Simulation summary

GaInO₃ [R3c], -1.5% biaxial strain in the (0001) plane / HSE06@PBE / theoretical smallest direct gap: 3.477 eV; vs experiment: unstrained GaInO3 (β-Ga2O3 type, C2/m): band gap 3.3 eV (approximate)
Sr2RuNbO6 [C2/m], -1.6% biaxial strain in the (001) plane / MACE-MPA-0 (machine-learned potential) / V/N: 12.9 Å^3/atom
WO3 [Pm-3m] / AM05 / vt (polycrystal): 4.337 km s⁻¹ / Debye characteristic temperature from elastic data: 598.5 K; vs experiment: WO3 (phase not stated): Debye temperature 380 K (1 to 55 K, calorimetric, heat capacity)
LaAlO₃ (lanthanum aluminium oxide) [Imma], +1.2% biaxial strain in the (001) plane / r²SCAN+D4 (remark: doubtful) / orientationally averaged effective hole mass (harmonic average): 1.689 m_e
SnGeSe2, sheet, +2% uniaxial strain along a shortest lattice vector, other dimensions held / rev-vdW-DF2 (remark: doubtful: the k-points may have missed a band edge, or a crossing of bands) / VBM depth below vacuum: 5.13 eV
Ni₆Fe₃GeSi₂ [P3̄m1] / MACE-MPA-0 (machine-learned potential) / lowest zone-center optical phonon frequency (negative if imaginary): 43.92 cm-1
PdK₂C₂ [P3̄m1] / r2SCAN / single-crystal elastic constant C33: 261.3 GPa / single-crystal elastic constant C44: 5.96 GPa / Poisson's ratio from the Hill-averaged bulk and shear moduli: 0.311
AlGa₂N₃ [P3m1], -1% biaxial strain in the (11-20) plane / PET-OMAD-S (machine-learned potential) / strain-induced change in total energy: 2.652 meV atom⁻¹ / average in-plane normal stress (+ tensile, − compressive): -3.796 GPa